Calculated properties

At the r2SCAN level, trigonal TaOsAgO6 (tantalum osmium silver oxide) (space group P312, trigonal) (under biaxial strain of -1% in the (0001) plane) shows a calculated energy band gap of 0.00 eV.
According to r2SCAN, tetragonal VSnO4 (vanadium tin oxide) (space group I41md, tetragonal) (ferromagnetic alignment) has a calculated energy band gap of 0.34 eV.
At the HSE06 level, rhombohedral LiFeHfSnO6 (space group R3, rhombohedral) (remark: not the ground state) shows a calculated energy band gap of 3.62 eV.
At the HSE06 level, monoclinic Si3Ge4 (space group C2/m, monoclinic) (P = 4 GPa) shows a calculated energy band gap of 1.04 eV.
According to PBE0, KNaCdSnS4 (space group I-4) (I-4 order with 100% unlike pairs) has a calculated energy band gap of 3.72 eV.
According to r2SCAN+D3(BJ), C8H18As2O4 (space group C2/m) (at 2 GPa) has a calculated energy band gap of 4.46 eV.
According to r2SCAN, TiCrIr6 (space group P-6m2) has a calculated energy band gap of 0.00 eV.
At the GW (G0W0 from r2SCAN) level, La3MnAlS7 (space group P63) (spins alternating (0001) planes) shows a calculated energy band gap of 3.28 eV.